## tetragonal lanthanum copper oxyselenide (LaCuOSe) (P4/nmm, no. 129), (001) in-plane biaxial strain of +3%, no out-of-plane cell relaxation
PBEsol results
minimum optical phonon frequency ω_min at the Γ point (imaginary modes negative): 16.54 cm^-1
⟨ε_∞⟩: 8.407
directionally averaged long-wavelength refractive index: 2.900

## tetragonal SiS2 (I-42d), -0.8% biaxial strain in the (001) plane
PET-OMAD-S (machine-learned potential) results
minimum optical phonon frequency ω_min at the Γ point (imaginary modes negative): 112.3 cm^-1

## orthorhombic ordered AlP0.8As0.2 (Imm2, no. 44)
SevenNet-l3i5 (machine-learned potential) results
minimum optical phonon frequency ω_min at the Γ point (imaginary modes negative): 87.34 cm^-1

## hexagonal WMoS2Se2 (P-6m2, no. 187), (0001) in-plane biaxial strain of +3%, no out-of-plane cell relaxation
GFN1-xTB (tight binding) results
remark: doubtful: it relaxed to a cell whose proportions differ from the given one's by over 8%
minimum optical phonon frequency ω_min at the Γ point (imaginary modes negative): 19.85 cm^-1